DFT results

## YF3(101)/CdF2(111) interface
r2SCAN+rVV10 results
work of separation (WoS): 0.825 J/m²
minimum interfacial distance: 2.17 Å
interfacial dipole shift: 0.368 eV

## Li(111)/rhombohedral MoS2(0001) interface
r2SCAN+rVV10 results
remark: this method failed a lab check: work of separation
work of separation (WoS): 1.07 J/m²

## F-43m AlAs(111)B on R-3c Al2O3(0001), fit 2
r2SCAN+rVV10 results
work of separation (WoS): 1.91 J/m²
minimum interfacial distance: 1.79 Å
interfacial dipole shift: 0.854 eV

## SnSe(100) (Pnma)/SnO2(100) interface, lattice match 2
r2SCAN+rVV10 results
work of separation (WoS): 0.480 J/m²
minimum interfacial distance: 2.42 Å
interfacial dipole shift: -1.16 eV

## PtS2(0001)/ZnGa2O4(111) interface
r2SCAN+rVV10 results
work of separation (WoS): 0.818 J/m²
minimum interfacial distance: 2.23 Å
interfacial dipole shift: -0.289 eV

## Ag2BaS2(0001)/ZnTiO3(0001) interface
r2SCAN+rVV10 results
work of separation (WoS): 0.958 J/m²
minimum interfacial distance: 2.45 Å
interfacial dipole shift: -0.523 eV

## P4/mcc NbTe4(100) on R-3c Ni3C(10-14), fit 2
r2SCAN+rVV10 results
work of separation (WoS): 2.19 J/m²
minimum interfacial distance: 2.41 Å
contact potential difference: 0.455 eV

## Ba2MgWO6(111)/Al4C3(0001) interface
r2SCAN+rVV10 results
work of separation (WoS): 1.05 J/m²
minimum interfacial distance: 1.96 Å
interfacial dipole shift: -1.86 eV